According to DFT-r2SCAN, a Ga atom (neighbours O at 1.84, 1.92, 1.92 and 2.13 Å; H at 1.70 Å; nearest metal Zn at 3.08 Å; 1.69 Å from the defect) at an O vacancy holding one H (charge 0; as H on metal; the missing O was bonded to 1 In, 1 Ga and 1 Zn; nearest metals Ga at 1.7 Å, Zn at 1.9 Å, In at 2.5 Å, In at 3.7 Å and In at 3.9 Å) in a-InGaZnO (In:Ga:Zn = 2:1:1) (remark: a learned potential made the glass; it may ionize in a larger cell; this form is never the stable one in HSE06) has a s contribution to the local spin moment in the PAW sphere of 0.013 electrons, a p contribution to the atom's net spin in its projector augmented-wave (PAW) sphere of 0.018 electrons and a d-projected spin population within the atomic PAW sphere of 0.004 electrons. According to DFT-r2SCAN, a Ga atom (neighbours O at 1.85, 1.88, 1.90 and 1.92 Å; H at 1.91 Å; nearest metal Ga at 3.02 Å; 1.91 Å from the defect) at an O vacancy with one H 4.1 Å away (charge 0; as H on metal; the missing O was bonded to 1 In and 2 Ga; the metals nearest to the vacant site are In at 1.7 Å, Ga at 2.3 Å, Zn at 2.3 Å, Zn at 3.8 Å and Ga at 3.8 Å) in low-density non-crystalline InGaZnO<sub>4</sub> (mass density 4.75 g/cm³) (remark: a learned potential made the glass; this form is never the stable one in HSE06) has a s contribution to the local spin moment in the PAW sphere of 0.003 electrons, a p contribution to the atom's net spin in its projector augmented-wave (PAW) sphere of 0.004 electrons and a d-projected spin population within the atomic PAW sphere of 0.002 electrons. According to LAK on r²SCAN geometries, an In atom (neighbours O at 2.11, 2.12, 2.14, 2.17 and 2.28 Å; nearest metal Ga at 3.11 Å; 4.2 Å from the defect) at an O vacancy with one H 2.3 Å away (charge 0; as H on metal; the missing O was bonded to 2 In and 1 Ga; the metals nearest to the vacant site are Ga at 1.7 Å, In at 1.8 Å, In at 2.5 Å, Ga at 2.9 Å and Zn at 3.1 Å) in a-InGaZnO (In:Ga:Zn = 2:3:1) (remark: a learned potential made the glass; this form is never the stable one in HSE06) has a s contribution to the local spin moment in the PAW sphere of 0.002 electrons, a p contribution to the atom's net spin in its projector augmented-wave (PAW) sphere of 0.002 electrons and a d-projected spin population within the atomic PAW sphere of 0.000 electrons. At the LAK on r²SCAN geometries level, a Ga atom (neighbours O at 1.81, 1.83, 1.84 and 1.89 Å; nearest metal Ga at 3.01 Å; 4.98 Å from the defect) at an O vacancy holding one H (charge 0; as H on metal; the missing O was bonded to 2 Ga and 1 Zn; nearest metals Ga at 1.7 Å, Ga at 1.9 Å, Zn at 2.0 Å, Zn at 3.1 Å and Ga at 3.3 Å) in amorphous gallium zinc oxide with an atomic Ga:Zn ratio of 2:1 (remark: a learned potential made the glass; it may ionize in a larger cell; this form is never the stable one in HSE06) shows a s contribution to the local spin moment in the PAW sphere of 0.008 electrons, a p contribution to the atom's net spin in its projector augmented-wave (PAW) sphere of 0.005 electrons and a d-projected spin population within the atomic PAW sphere of 0.001 electrons. According to DFT-r2SCAN, an H atom (neighbours Ga at 1.79 Å (which has 3 O), In at 1.92 Å (4 O); nearest O at 2.75 and 2.82 Å) at an O vacancy holding one H (charge 0; as H on metal; the missing O was bonded to 1 In, 1 Ga and 1 Zn; nearest metals In at 2.0 Å, Zn at 2.2 Å, Ga at 2.4 Å, Zn at 3.1 Å and Zn at 3.2 Å) in a-InGaZnO (In:Ga:Zn = 1:1:2) (remark: a learned potential made the glass; it may ionize in a larger cell; this form is never the stable one in HSE06) has a s contribution to the local spin moment in the PAW sphere of 0.005 electrons.